Calculated properties

Within PBEsol + Landauer transport, the P-decorated Σ5(001) twist GB in fcc-Cu (substituting for Cu, 3.13 solute atoms per nm²) (remark: the same calculation in r2SCAN missed its lab check on pure metals' clean boundaries; the solute changed the boundary's structure; may not be converged) is found to have an increase in resistance-area product over the clean boundary of 0.349 fΩ m², an AR of 0.509 fΩ m², a mean electron reflectivity of 36.1 % and a G/A (Landauer) of 0.7088 ×10¹⁵ S/m². Within r2SCAN + Landauer transport, the CsCl-type NiAl Σ9 (221)[1-10] symmetric tilt grain boundary with interstitial C (1.35 solute atoms per nm²) (remark: this method missed its lab check on pure metals' clean boundaries; a lower structure may exist; may not be converged) is found to have an increase in resistance-area product over the clean boundary of 0.010 fΩ m², an AR of 1.12 fΩ m², a mean electron reflectivity of 54.3 % and a G/A (Landauer) of 0.4845 ×10¹⁵ S/m². Ti at the Σ3 (112)[1-10] CTB in BCC Mo (substituting for Mo, 1.37 solute atoms per nm²) was studied in PBEsol + Landauer transport (remark: the same calculation in r2SCAN missed its lab check on pure metals' clean boundaries; the solute hardly binds there; the solute's site lies off the boundary plane; may not be converged), where its increase in resistance-area product over the clean boundary equals 0.044 fΩ m², its AR equals 0.692 fΩ m², its mean electron reflectivity equals 46.2 % and its G/A (Landauer) equals 0.6676 ×10¹⁵ S/m². interstitial O at the hcp Ru (12 -10 -2 3)/(-4 -6 10 13) asymmetric 53° boundary (site ranked 1 of 161 from the most stable by a learned potential, 0.77 solute atoms per nm²) was studied in PBEsol + Landauer transport (remark: the same calculation in r2SCAN missed its lab check on pure metals' clean boundaries), where its increase in resistance-area product over the clean boundary equals 0.038 fΩ m², its AR equals 0.825 fΩ m², its mean grain-boundary reflection probability for electrons from the (12 -10 -2 3) grain equals 53.0 %, its mean grain-boundary reflection probability for electrons from the (-4 -6 10 13) grain equals 60.1 % and its G/A (Landauer) equals 0.6854 ×10¹⁵ S/m². Within r2SCAN + Landauer transport, Si at the Σ3 (112)[1-10] symmetric tilt grain boundary in fcc Rh (substituting for Rh, 1.41 solute atoms per nm²) (remark: this method missed its lab check on pure metals' clean boundaries; may not be converged) is found to have an increase in resistance-area product over the clean boundary of 0.062 fΩ m², an AR of 0.430 fΩ m², a mean electron reflectivity of 49.9 % and a G/A (Landauer) of 1.160 ×10¹⁵ S/m².